Formula  Space group  Case  Theory  Remark  Surface energy [J m-2]  experimental value
L11 CuNi  -  (11-20)-oriented surface, 7.4 Å film  DFT-PBEsol  -  2.37  -
GaInAsBi  P3m1, #156  (11-20)-oriented surface, 6.5 Å film  DFT-PBEsol  -  0.43  -
VAlO4  I-4m2, #119  (100)-oriented surface, 3.7 Å film  DFT-PBE  -  0.22  -
rock-salt CsCl  Fm-3m  (001) surface, 6.9 Å film  DFT-PBEsol  -  0.09  -
MgO  Fm-3m  (001) surface, 4.2 Å film  SevenNet-l3i5+D3(BJ) (machine-learned potential)  -  1.30  surface energy = 1.2 J/m² (rock-salt, (001) face)
antifluorite Li2O  -  (311)-oriented surface, 12.6 Å film  PBEsol+D3  doubtful: it includes the strain energy of another functional's geometry  1.94  -
MnP-type NiSi  Pnma, #62  (001)-oriented surface, 5.5 Å film  MACE-MPA-0 (machine-learned potential)  -  1.81  -
AlCu  P4/mmm  (110) surface, 14.0 Å film  SevenNet-l3i5 (machine-learned potential)  -  1.20  -
anti-CdI2-type Ag2F  -  (11-20)-oriented surface, 7.4 Å film  PET-MAD-S 1.6 (machine-learned potential)  -  0.76  -
Ba2GeSi  Amm2  (010) surface, 7.5 Å film  MACE-MPA-0 (machine-learned potential)  -  0.67  -
AlYO3  R-3c, #167  (11-20)-oriented surface, 5.3 Å film  SevenNet-l3i5 (machine-learned potential)  -  1.09  -
CdPbSeTe  R3m, #160  (11-20)-oriented surface, 8.7 Å film  DFT (LDA)  doubtful: it includes the strain energy of another functional's geometry  0.47  -
MgZnO2  C2/m  (010) surface, 7.5 Å film  DFT-PBE  doubtful: it includes the strain energy of another functional's geometry  1.77  -
SnPb4Se5  R-3m, #166  (11-20)-oriented surface, 6.4 Å film  DFT-PBEsol  -  0.55  -
InAgSe2  P4/nmm, #129  (100)-oriented surface, 3.9 Å film  DFT-PBE  doubtful: it includes the strain energy of another functional's geometry  0.11  -
delafossite PdCoO2  R-3m  (11-20) surface, 8.6 Å film  PET-OMat-S (machine-learned potential)  -  1.24  -